First-principles data

As1 Fe2 N1 Sr1 (Cmcm) was studied in PBEsol, where its elastic Debye temperature equals 481.4 K.

Ag3 Au4 Cd2 (C2/m) was studied in PBEsol, where its elastic Debye temperature equals 207.6 K.

Cu9 Ti1 (C2/m) was studied in MACE-MPA-0 (machine-learned potential), where its elastic Debye temperature equals 337.5 K.

Within PBEsol, In1 Pd2 (C2/m) is found to have an elastic Debye temperature of 291.4 K.

La1 Si1 Zn1 (Cmcm) was studied in PBEsol, where its elastic Debye temperature equals 380.0 K.

Cd4 Mg1 Y2 (C2/m) was studied in r2SCAN, where its elastic Debye temperature equals 218.7 K.

Within SevenNet-0 (machine-learned potential), Co1 Ru2 Si3 Ti3 (Amm2) is found to have an elastic Debye temperature of 345.4 K.

Within PET-OMAD-S (machine-learned potential), La1 Na2 S4 Sb1 (P2/m) is found to have an elastic Debye temperature of 259.5 K.

Within PBEsol, Cs2CuAuI6 (I4/mmm) is found to have an elastic Debye temperature of 104.9 K.

Br2 Ca1 Hg1 (R-3m) was studied in r2SCAN, where its elastic Debye temperature equals 105.2 K.

Ag1 Ca2 Ga5 (Cmcm) was studied in PBEsol, where its elastic Debye temperature equals 301.7 K.

MgIn2SeSTe2 (P1) was studied in r2SCAN, where its elastic Debye temperature equals 186.2 K.

Ni1 Pt2 Ru3 (Cm) was studied in r2SCAN, where its elastic Debye temperature equals 383.0 K.

Within PBEsol, BaMo2F8 (Immm) (remark: not the ground state) is found to have an elastic Debye temperature of 292.4 K.

C2 F4 Lu3 Sc1 (Cm) was studied in HSE06, where its elastic Debye temperature equals 379.3 K.

Within PBEsol+D3, B1 Cd2 Cl2 Cs1 O3 (R32) is found to have an elastic Debye temperature of 162.2 K.

Ba2 F6 Mg1 (P-3m1) was studied in PBEsol, where its elastic Debye temperature equals 359.6 K.

Rb2 Se2 Te1 (Cmc21) was studied in r2SCAN, where its elastic Debye temperature equals 152.2 K.

Ga1 Ir1 Sc1 (Pnma) was studied in PBEsol, where its elastic Debye temperature equals 245.3 K.

Within PET-MAD-S 1.6 (machine-learned potential), Ag1 Cu1 In4 Sb2 Se4 (C222) is found to have an elastic Debye temperature of 186.6 K.

Within PET-OMat-S (machine-learned potential), Co1 Cu3 Mg2 O6 (Pm) is found to have an elastic Debye temperature of 467.0 K.

Mo1 Nb6 (C2/m) was studied in PBEsol, where its elastic Debye temperature equals 255.0 K.

Within PET-OMat-S (machine-learned potential), Co3 Ge4 Pt1 (Pm) is found to have an elastic Debye temperature of 353.9 K.

Within PET-MAD-S 1.6 (machine-learned potential), Mg5STe4 (Imm2) is found to have an elastic Debye temperature of 212.4 K.